Simulation summary

compound, symmetry, functional, per-atom electron population of the occupied Ce(5d) states, normalized first moment of the occupied Ce 5d projected density of states about the VBM [eV], per-atom electron population of the occupied Ce(4f) states, normalized first moment of the occupied Ce 4f projected density of states about the VBM [eV], per-atom electron population of the occupied Cl(3p) states, normalized first moment of the occupied Cl 3p projected density of states about the VBM [eV]
CeCl3F, No. 12, r2SCAN+rVV10, 1.4, -2.84, 0.9, -1.36, 5.2, -1.56